Computed values

[r2SCAN+rVV10] aniline adsorbed on fluorinated bixbyite In2O3(111), with 3.4 bridging F per nm², coverage 0.56 per nm², intact: shortest N-In bond length between adsorbate and surface = 2.33 Å, shortest H···F hydrogen-bond distance (adsorbate N-H donor) = 1.86 Å, largest change in C-N bond length on adsorption = 0.026 Å, largest change in N-H bond length on adsorption = 0.017 Å